DFT results

[DFT-LDA] CdInAsS [R3m], (11-20) surface, 10.6 Å film: ionization potential (IP) = 5.51 eV
[HISS] CmCl3 [P63/m], (0001) surface, 6.2 Å film: ionization potential (IP) = 8.14 eV